1. OH-terminated amorphous HfO2 (6.7 OH nm⁻²), reaction HfI4 → HfI4* (between the inhibitors) at a full inhibitor layer of (dimethylamino)trimethylsilane (bound by SiMe3(NMe2) + H* → SiC3H9* + C2H7N; 2.5 per nm²), less one molecule per cell,, 1.19 nm² cell, gas at 10 Pa: transition-state theory on HSE06-D3(BJ)//r2SCAN+rVV10 (remark: not checked against measurements; a higher saddle may lie on the way; a lower path may exist; from a constrained structure, not a true saddle; one patch of a glass that a learned potential made; the top may be a constrained point on the way into the layer; with estimated vibrations) lg(r_net / s⁻¹) per site, competing pathways excluded, T = 150 °C 0.3, lg(r_net / s⁻¹) per site, competing pathways excluded, T = 250 °C 2.7
2. clean tungsten (110) surface, reaction Hf(MeCp)2Me2 → Hf(MeCp)Me2* + MeCp* (Hf(MeCp)2Me2 = dimethylbis(methylcyclopentadienyl)hafnium) at a full inhibitor layer of butanethiol (bound by BuSH → C4H9S* + ½ H2; 6.1 per nm²), less one molecule per cell,, 1.48 nm² cell, gas at 10 Pa: transition-state theory on optB88-vdW//r2SCAN+rVV10 (remark: not checked against measurements; from a constrained structure, not a true saddle; the final products' energy is unknown; the inhibitors move aside, over an unknown barrier; the reference layer relaxed to a lower form; with estimated vibrations) lg(r_net / s⁻¹) per site, competing pathways excluded, T = 150 °C -71.3, lg(r_net / s⁻¹) per site, competing pathways excluded, T = 250 °C -58.3, lg(r_net / s⁻¹) per site, competing pathways excluded, T = 350 °C -49.4
3. methyl-functionalized amorphous SiO2 (model of SiOCH) with 2.8 Si-CH3/nm² and 1.4 OH/nm², reaction OH* + PhPO3H2 → C6H6O3P* + H2O (PhPO3H2 = phenylphosphonic acid), 1.45 nm² cell, gas at 10 Pa: transition-state theory on rev-vdW-DF2//r2SCAN+rVV10 (remark: this method missed its lab check on sticking probabilities; a higher saddle may lie on the way; one patch of a glass that a learned potential made; the slab may have a lower form) lg(r_net / s⁻¹) per site, competing pathways excluded, T = 150 °C 0.3, lg(r_net / s⁻¹) per site, competing pathways excluded, T = 250 °C -0.1, lg(r_net / s⁻¹) per site, competing pathways excluded, T = 350 °C -0.6, lg(r_net / s⁻¹) per site, competing pathways excluded, T = 450 °C -0.9
4. bare TiN(100), reaction [C4H9S]* + LaCp3 → C5H5* + [C4H9S]La(C5H5)2 (LaCp3 = tris(cyclopentadienyl)lanthanum) at a full inhibitor layer of butanethiol (bound by BuSH → C4H9S* + ½ H2; 5.6 per nm²), less one molecule per cell,, 1.78 nm² cell, gas at 10 Pa: transition-state theory on optB88-vdW//r2SCAN+rVV10 (remark: not checked against measurements; from a constrained structure, not a true saddle; in the adsorbed product the ligand only bridges to the surface; other bonds change too; the reference layer relaxed to a lower form; the separated products may be too high; the top may be a constrained point on the way into the layer; with estimated vibrations) lg(r_net / s⁻¹) per site, competing pathways excluded, T = 150 °C -11.4, lg(r_net / s⁻¹) per site, competing pathways excluded, T = 250 °C -9.3, lg(r_net / s⁻¹) per site, competing pathways excluded, T = 350 °C -7.9
5. clean ruthenium (0001) surface, reaction Ru(acac)3 → Ru(acac)2* + acac* (Ru(acac)3 = tris(acetylacetonato)ruthenium) at a full inhibitor layer of (dimethylamino)trimethylsilane (bound by SiMe3(NMe2) → SiC5H14N* + ½ H2; 1.9 per nm²), less one molecule per cell,, 1.57 nm² cell, gas at 10 Pa: transition-state theory on r2SCAN+rVV10 (remark: not checked against measurements; the product can fall back, so it assumes a further step that takes 1 s; with estimated vibrations) lg(r_net / s⁻¹) per site, competing pathways excluded, T = 150 °C 4.1, lg(r_net / s⁻¹) per site, competing pathways excluded, T = 250 °C 2.7, lg(r_net / s⁻¹) per site, competing pathways excluded, T = 350 °C -0.1